First-principles data

* 4H-SiC, complex formed by a P-on-C substitution and a vacant C site, 4H polytype, charge +2, spin 1/2, on the quasi-cubic site of C and the quasi-cubic site of C, about C1 symmetry, nucleus: C with 4 Si at 1.87 to 1.90 Å, 4.96 Å from the atom with the most spin, mean of 2 alike: HSE06 principal ¹³C hyperfine value (smallest in size) 19.9 MHz, principal ¹³C hyperfine value (middle in size) 20.1 MHz, principal ¹³C hyperfine value (largest in size) 30.1 MHz, core-polarization part of the isotropic ¹³C hyperfine coupling -3.05 MHz